Simulation summary

## RuPtNi₂Al₂ [P4mm]
r2SCAN-L results
near-Fermi-level density of states (DOS, window half-width ≈ 0.2 eV): 0.882 states/eV per atom

## BaMgAuAg [R3m], (11-20) surface, 4.7 Å film
DFT (PBEsol) results
near-Fermi-level density of states (DOS, window half-width ≈ 0.2 eV): 0.369 states/eV per atom

## Y₅PdIn₄ [P4/mmm], (110) surface, t_film = 5.0 Å
HSE06 hybrid DFT results
near-Fermi-level density of states (DOS, window half-width ≈ 0.2 eV): 0.682 states/eV per atom

## MgHfBi, (100) film, about 11 Å thick ({110} on the underlying tetragonal axes), with Al for the outermost Mg
HISS results
near-Fermi-level density of states (DOS, window half-width ≈ 0.2 eV): 0.356 states/eV per atom

## VSn₂Se₆ [C2/m], isolated sheet, 1 ML
r2SCAN+D3(BJ) results
near-Fermi-level density of states (DOS, window half-width ≈ 0.2 eV): 0.237 states/eV per atom
spin polarization around the Fermi energy: 86.75 %
largest atomic spin magnetic moment: 1.285 Bohr magnetons

## Ta2WB2, (100) film, about 12 Å thick (on the ordered crystal's own axes), with Mo for the outermost Ta
r2SCAN meta-GGA results
near-Fermi-level density of states (DOS, window half-width ≈ 0.2 eV): 0.415 states/eV per atom

## La₂Au [Pnma], (001) surface, t_film = 4.7 Å
SG4 results
near-Fermi-level density of states (DOS, window half-width ≈ 0.2 eV): 1.816 states/eV per atom

## Sc3Ru2Al [P4/mmm], (101) surface, 9.2 Å film
DFT (PBEsol) results
near-Fermi-level density of states (DOS, window half-width ≈ 0.2 eV): 0.772 states/eV per atom